interstitial Be in amorphous SiO2, charge 0, mean over cells | r2SCAN meta-GGA (remark: a learned potential made the glass; an electronic state is unsure) | q_Bader(Be) at the migration saddle 1.01 e | total magnetization at the diffusion saddle point 0 μ_B | dNN(Be) at the migration transition state 1.79 angstrom | host strain energy at the saddle point of the hop 5.01 eV
wurtzite beryllium oxide, complex formed by a hydrogen interstitial defect and a hydrogen interstitial defect, charge 0 | r2SCAN meta-GGA | mean Bader charge on 3 Be atoms at 1.7 Å from the defect centre 1.73 e | mean Bader charge on 6 O atoms at 2.0 Å from the defect centre -1.71 e | mean Bader charge on 3 Be atoms at 2.3 Å from the defect centre 1.72 e | mean Bader charge on 2 Be atoms at 3.2 Å from the defect centre 1.72 e
cubic indium phosphide (#216), In-site Be at the (111) ISF, charge -1 | r2SCAN (VASP) | Q_Bader(Be), site nearest the fault plane 1.6 e | closest beryllium–phosphorus contact at the position nearest the plane of the fault 2.266 angstrom | off-site shift Δr(Be) at the site closest to the fault 0.00 angstrom | Q_Bader(Be), far from the fault 1.6 e | shortest Be–P bond length far from the fault 2.265 angstrom | off-site shift Δr(Be) at a site remote from the fault 0.00 angstrom
silver (Ag) (Fm3̄m, No. 225), Be on Ag's site at the top of the slip by 1/6[11-2] on (111) | r2SCAN meta-GGA | Q_Bader(Be), site nearest the fault plane 0.78 e | nearest-neighbour distance of Be at the site closest to the fault plane 2.747 angstrom | Q_Bader(Be), far from the fault 0.74 e | nearest-neighbor distance of Be far from the fault 2.834 angstrom | defect relaxation volume away from the fault, in the bulk-like region -7.0 Å³
hexagonal aluminum nitride (#186), Be replacing Al at the I1 fault, (0001) plane,, charge -1 | r2SCAN meta-GGA | Q_Bader(Be), site nearest the fault plane 1.73 e | nearest-neighbour distance of Be at the site closest to the fault plane 1.836 angstrom | Q_Bader(Be), far from the fault 1.73 e | nearest-neighbor distance of Be far from the fault 1.827 angstrom
GaP (F-43m), Be on Ga's site at the antiphase boundary on (110), after sliding sideways from the ideal structure, charge -1 | r2SCAN (VASP) | Q_Bader(Be), site nearest the fault plane 1.5 e | closest beryllium–phosphorus contact at the position nearest the plane of the fault 2.175 angstrom | off-site shift Δr(Be) at the site closest to the fault 0.14 angstrom | Q_Bader(Be), far from the fault 1.6 e | shortest Be–P bond length far from the fault 2.205 angstrom | off-site shift Δr(Be) at a site remote from the fault 0.00 angstrom
cubic tantalum (#229), Be_Ta at the unstable stacking fault along the 1/2[1-11] slip path on (110) | r2SCAN meta-GGA | Q_Bader(Be), site nearest the fault plane 0.07 e | nearest-neighbour distance of Be at the site closest to the fault plane 2.645 angstrom | Q_Bader(Be), far from the fault 0.06 e | nearest-neighbor distance of Be far from the fault 2.804 angstrom | defect relaxation volume away from the fault, in the bulk-like region -6.6 Å³